DFT results

[r2SCAN+rVV10] bare α-quartz SiO2(0001), closed by siloxane bridges, band of the rock of CH2 bonded to C and N (mixed with the rock of CH3 bonded to C; 2 modes per cell) at the reacting site after the step Hf(NEtMe)4 → Hf(NEtMe)3* + NEtMe*, computational cell 1.4 nm² in area (remark: such values missed their lab check in r2SCAN+rVV10; the product may have lower forms): lowest harmonic normal-mode frequency within the band = 801 cm⁻¹, harmonic vibrational frequency of the band's highest mode = 829 cm⁻¹
[r2SCAN+rVV10] OH/H2O-terminated AlN(0001) (3:1 ratio, all surface Al atoms capped), band of the wag of OH2 bonded to Al (the higher in wavenumber of 2 such; 2 modes per cell), computational cell 1.0 nm² in area (remark: the slab has an unscreened polarization field; noisy force constants): lowest harmonic normal-mode frequency within the band = 1047 cm⁻¹, harmonic vibrational frequency of the band's highest mode = 1068 cm⁻¹
[r2SCAN+rVV10] Si(001)-(2×1) slab with the remaining surface sites passivated by hydrogen, band of the umbrella of GeH3 bonded to Si (2 modes per cell) at the reacting site after the step Ge2H6(g) → GeH3* + GeH3* (at the two atoms of one dimer (bare Si and bare Si)), computational cell 2.4 nm² in area (remark: the product may have lower forms): lowest harmonic normal-mode frequency within the band = 765 cm⁻¹, harmonic vibrational frequency of the band's highest mode = 781 cm⁻¹, ν̃_harm (E ⊥ surface) = 781 cm⁻¹, harmonic vibrational wavenumber for polarisation in the surface plane = 765 cm⁻¹
[r2SCAN+rVV10] W(110), with half a layer of O in threefold hollows (2×1), band of the antisymmetric W-O stretch of O bonded to three W (the higher in wavenumber of 2 such; 8 modes per cell), 1.1 nm² cell (remark: such values missed their lab check in r2SCAN+rVV10): lowest harmonic normal-mode frequency within the band = 429 cm⁻¹, harmonic vibrational frequency of the band's highest mode = 464 cm⁻¹
[r2SCAN+rVV10] otherwise hydrogen-terminated Ge(110) surface, band of the bend of GeH bonded to three Ge (2 modes per cell) at the reacting site before the step SiH4(g) → SiH3* + H* (at two bonded surface atoms (bare Ge and bare Ge)), computational cell 1.4 nm² in area: lowest harmonic normal-mode frequency within the band = 566 cm⁻¹, harmonic vibrational frequency of the band's highest mode = 580 cm⁻¹
[r2SCAN+rVV10] β-Si3N4(0001) with NH2 and NH coverages of 6.0 and 6.0 nm⁻², band of the scissor of NH2 bonded to Si (3 modes per cell) at the reacting site after the step N-H* + Hf(MeCp)2Me(OMe) → N-Hf(MeCp)2(OMe)* + CH4, computational cell 1.5 nm² in area (remark: such values missed their lab check in r2SCAN+rVV10; the product may have lower forms): lowest harmonic normal-mode frequency within the band = 1520 cm⁻¹, harmonic vibrational frequency of the band's highest mode = 1528 cm⁻¹
[r2SCAN+rVV10] clean (0001) face of α-phase Al2O3, band of the rock of CH3 bonded to Si (the highest in wavenumber of 3 such; 3 modes per cell) at the reacting site after the step SiMe3(NMe2) → SiMe3* + NMe2*, computational cell 1.4 nm² in area (remark: such values missed their lab check in r2SCAN+rVV10; the product may have lower forms): lowest harmonic normal-mode frequency within the band = 867 cm⁻¹, harmonic vibrational frequency of the band's highest mode = 878 cm⁻¹, ν̃_harm (E ⊥ surface) = 868 cm⁻¹, harmonic vibrational wavenumber for polarisation in the surface plane = 874 cm⁻¹
[r2SCAN+rVV10] hydroxylated m-HfO2(-111) with 2.3 terminal and 2.3 bridging OH groups per nm², band of the bend of OH bonded to two Hf (the lower in wavenumber of 2 such; 2 modes per cell) at the reacting site before the step O-H* + MoO2Cl2 → O-MoO2Cl* + HCl, computational cell 1.3 nm² in area (remark: such values missed their lab check in r2SCAN+rVV10): lowest harmonic normal-mode frequency within the band = 923 cm⁻¹, harmonic vibrational frequency of the band's highest mode = 943 cm⁻¹